DFT results

formula & case & theory & remark & result \\
\hline
a-SiO$_2$ with 4.1 OH/nm² & reaction O-H* + O-SiH2(NHtBu)* → (O)2SiH2* + tBuNH2 (later ligand exchange; following O-H* + SiH2(NHtBu)2 → O-SiH2(NHtBu)* + tBuNH2; the grafted Si is bonded to one O of the surface), periodic surface cell, 1.45 nm² & r2SCAN+rVV10 & this method missed its lab check on barriers; may be largely strain; one patch of a glass that a learned potential made & ΔE‡ (from the start of the path) 0.49 eV; E$_b$,rev referenced to the adsorbed products 0.41 eV; overall energy barrier including desorption (largest rise from any state to a later one) 0.84 eV \\
clean Si(001)-2x1 with its in-plane lattice constant changed by +1.5% & reaction Sn (second layer) + Si (top layer) → Sn (top layer) + Si (second layer) (direct exchange between the top two layers; the two bonded atoms swap places directly, with no adatom or vacancy to help), periodic surface cell, 2.44 nm² & rev-vdW-DF2//r2SCAN+rVV10 & not checked against measurements; a bare dimer is flat rather than buckled in some state; on this stretched face a flat dimer may be lower & activation energy 0.99 eV; barrier for the back reaction out of an intermediate 1.49 eV \\
clean Rh(111) & etch step Cl2(g) → 2 Cl (each on 3 Rh) (Cl2 breaking its Cl-Cl bond), 0.99 nm^2 surface supercell & r2SCAN+rVV10 & not checked against measurements; no saddle was found; r2SCAN+rVV10's magnetism here may be an artefact & ΔE‡ relative to the initial state 0.00 eV \\
clean Si(001)-2×1, with one Ge atom in the nearest like top site that isn't bonded to the site & reaction GeH4(g) → GeH3* + H* (dissociative adsorption) at the two atoms of one dimer (bare Si and bare Si), 2.36 nm² cell & RPBE//r2SCAN+rVV10 & r2SCAN+rVV10 missed its lab check on barriers & energy barrier measured from the adsorbed state 0.27 eV; ΔE$_{TS}$ with reactants at infinite separation as reference 0.34 eV; reverse reaction barrier 2.11 eV; maximum uphill energy along the reaction pathway, from any state to any later one 0.34 eV \\
a-Si$_3$N$_4$ with 4.3 NH$_2$/nm² and 4.3 NH/nm² & reaction C6H5S* + H* → PhSH at a full inhibitor layer of benzenethiol (bound by PhSH + NH2* → C6H5S* + NH3; 3.4 per nm²), simulation cell cross-section 1.16 nm² & HSE06-D3(BJ)//r2SCAN+rVV10 & r2SCAN+rVV10 missed its lab check on layers' densities and losses; from a constrained structure, not a true saddle; its edge-sharing tetrahedra may be unusually reactive; one patch of a glass that a learned potential made; the slab has a lower form & activation barrier 3.06 eV \\
otherwise H-covered Si(001)-2×1 & reaction PH2* + H* → PH* + H2(g) (elimination from an adsorbed fragment; the group's H leaves with the other site's H, and its P atom bonds to that site) at neighbouring atoms of two dimers in one row (Si-PH2 and Si-H), 2.36 nm² cell & r2SCAN+rVV10 & not checked against measurements & activation energy 2.38 eV; E$_b$,rev referenced to the adsorbed products 0.81 eV \\
clean W(110) & reaction C2H3O2* + H2O → AcOH + OH* at a full inhibitor layer of acetic acid (bound by AcOH → C2H3O2* + ½ H2; 7.4 per nm²), simulation cell cross-section 1.48 nm² & r2SCAN+rVV10 & this method missed its lab check on layers' densities and losses; a higher saddle may lie on the way; an unconfirmed saddle & reaction barrier from the adsorbed state 2.31 eV; ΔE‡ relative to the separated reactants 1.99 eV \\
Ge(100)-(2×1):OH,H with one OH and one H per dimer and the OH groups aligned along one side of the row & reaction O-H* + GaMe3 → O-GaMe2* + CH4 (first ligand exchange), periodic surface cell, 1.28 nm² & RPBE//r2SCAN+rVV10 & r2SCAN+rVV10 missed its lab check on barriers & energy barrier measured from the adsorbed state 0.85 eV; ΔE$_{TS}$ with reactants at infinite separation as reference 0.96 eV; E$_b$,rev referenced to the adsorbed products 1.57 eV; overall energy barrier including desorption (largest rise from any state to a later one) 0.96 eV \\